compound & system & theory & remark & result \\
\hline
gaseous PtO(OH)⁺ & singlet, cation of: hydroxooxoplatinum & ωB97X-D3(BJ) & - & zero-point energy 0.435 eV \\
gaseous CoI(CO)2⁻ & doublet, anion of: dicarbonyliodocobalt & ωB97X-D3(BJ) & - & zero-point energy 0.428 eV; lowest harmonic wavenumber ν̃_min 38 cm^-1; harmonic wavenumber of the highest-frequency mode 2051 cm^-1 \\
gaseous GeOI2⁻ & doublet, anion of: diiodooxogermanium & ωB97X-D3(BJ) & - & zero-point energy 0.103 eV \\
gaseous MnCl(CO)2⁺ & sextet, cation of: dicarbonylchloromanganese & ωB97X-D3(BJ) & - & zero-point energy 0.416 eV; lowest harmonic wavenumber ν̃_min 30 cm^-1; harmonic wavenumber of the highest-frequency mode 2355 cm^-1 \\
gaseous IrCl2Br2⁻ & triplet, anion of: dibromodichloroiridium & ωB97X-D3(BJ) & - & zero-point energy 0.109 eV; lowest harmonic wavenumber ν̃_min 12 cm^-1; harmonic wavenumber of the highest-frequency mode 363 cm^-1 \\
gaseous SnH3I⁻ & doublet, anion of: trihydridoiodotin & ωB97X-D3(BJ) & - & zero-point energy 0.493 eV; lowest harmonic wavenumber ν̃_min 104 cm^-1; harmonic wavenumber of the highest-frequency mode 1806 cm^-1 \\
gaseous ZrCl(OEt) & name: chloro(ethoxo)zirconium & ωB97X-D3(BJ) & a ground state's spin is unsure & zero-point energy 1.942 eV \\
gaseous Ru(allyl)(cod)⁻ & singlet, anion of: (allyl)(1,5-cyclooctadiene)ruthenium & ωB97X-D3(BJ) & - & zero-point energy 6.837 eV \\
gaseous CH2CN⁺ & singlet, cation of: cyanomethyl radical & ωB97X-D3(BJ) & - & zero-point energy 0.866 eV; lowest harmonic wavenumber ν̃_min 255 cm^-1; harmonic wavenumber of the highest-frequency mode 3220 cm^-1 \\
gaseous RuCl2(CO)⁻ & doublet, anion of: carbonyldichlororuthenium & ωB97X-D3(BJ) & - & zero-point energy 0.280 eV; lowest harmonic wavenumber ν̃_min 82 cm^-1; harmonic wavenumber of the highest-frequency mode 1990 cm^-1 \\
gaseous AlCl3(OH2)⁻ & doublet, in loosely held pieces, anion of: aquatrichloroaluminium & ωB97X-D3(BJ) & - & zero-point energy 0.495 eV; lowest harmonic wavenumber ν̃_min 30 cm^-1; harmonic wavenumber of the highest-frequency mode 3950 cm^-1 \\
gaseous GaCl(OH2)⁻ & doublet, in loosely held pieces, anion of: aquachlorogallium & ωB97X-D3(BJ) & - & zero-point energy 0.659 eV; lowest harmonic wavenumber ν̃_min 69 cm^-1; harmonic wavenumber of the highest-frequency mode 3777 cm^-1 \\
gaseous HfCl3(OSiMe3)⁺ & doublet, cation of: trichloro(trimethylsiloxo)hafnium & ωB97X-D3(BJ) & - & zero-point energy 3.178 eV \\
gaseous GaH(OH2)⁺ & doublet, cation of: aquahydridogallium & ωB97X-D3(BJ) & - & zero-point energy 0.810 eV; lowest harmonic wavenumber ν̃_min 291 cm^-1; harmonic wavenumber of the highest-frequency mode 3848 cm^-1 \\
gaseous Hf(iPr)(OMe)3 & name: isopropyltrimethoxohafnium & ωB97X-D3(BJ) & - & zero-point energy 5.900 eV \\
gaseous HfMe(NMe2)⁺ & doublet, cation of: (dimethylamido)(methyl)hafnium & ωB97X-D3(BJ) & - & zero-point energy 3.177 eV \\
gaseous Sb(OH)⁻ & doublet, anion of: hydroxoantimony & ωB97X-D3(BJ) & - & zero-point energy 0.328 eV \\
gaseous Ga(EtCp) & name: (ethylcyclopentadienyl)gallium & ωB97X-D3(BJ) & - & zero-point energy 3.829 eV \\
gaseous Ir(CO)2 & name: dicarbonyliridium & ωB97X-D3(BJ) & - & zero-point energy 0.437 eV; lowest harmonic wavenumber ν̃_min 51 cm^-1; harmonic wavenumber of the highest-frequency mode 2237 cm^-1 \\
gaseous c-C5F10⁻ & doublet, anion of: decafluorocyclopentane & ωB97X-D3(BJ) & - & zero-point energy 1.504 eV \\
gaseous SiMe3(dmp)⁺ & doublet, rearranged, cation of: (3-dimethylaminopropyl)trimethylsilane & ωB97X-D3(BJ) & - & zero-point energy 7.639 eV \\
gaseous BCl2(dmae) & name: dichloro(2-dimethylaminoethoxy)borane & ωB97X-D3(BJ) & - & zero-point energy 4.238 eV \\
gaseous Rh(chd)⁻ & triplet, anion of: (1,3-cyclohexadiene)rhodium & ωB97X-D3(BJ) & - & zero-point energy 3.336 eV \\
gaseous Hf(NMe2)2(OEt) & name: bis(dimethylamido)(ethoxo)hafnium & ωB97X-D3(BJ) & - & zero-point energy 6.356 eV \\
gaseous SiFClBr⁻ & singlet, anion of: bromochlorofluorosilyl radical & ωB97X-D3(BJ) & - & zero-point energy 0.127 eV \\
gaseous InH3(CO) & name: carbonyltrihydridoindium & ωB97X-D3(BJ) & - & zero-point energy 0.667 eV; lowest harmonic wavenumber ν̃_min 111 cm^-1; harmonic wavenumber of the highest-frequency mode 2283 cm^-1 \\
gaseous Te(iPr)F & name: fluoro(isopropyl)tellurium & ωB97X-D3(BJ) & - & zero-point energy 2.614 eV \\
gaseous In(OAc)2⁺ & singlet, cation of: bis(acetato)indium & ωB97X-D3(BJ) & - & zero-point energy 2.820 eV \\
gaseous SiH2FBr⁻ & doublet, anion of: bromofluorosilane & ωB97X-D3(BJ) & - & zero-point energy 0.509 eV; lowest harmonic wavenumber ν̃_min 165 cm^-1; harmonic wavenumber of the highest-frequency mode 2152 cm^-1 \\
gaseous Si2H6⁺ & doublet, cation of: disilane & ωB97X-D3(BJ) & - & zero-point energy 1.277 eV; lowest harmonic wavenumber ν̃_min 118 cm^-1; harmonic wavenumber of the highest-frequency mode 2327 cm^-1 \\
gaseous AsHI⁺ & singlet, cation of: hydridoiodoarsenic & ωB97X-D3(BJ) & - & zero-point energy 0.208 eV \\
gaseous TiF⁻ & triplet, anion of: titanium monofluoride & ωB97X-D3(BJ) & - & zero-point energy 0.035 eV; ω$_e$ 563 cm^-1 \\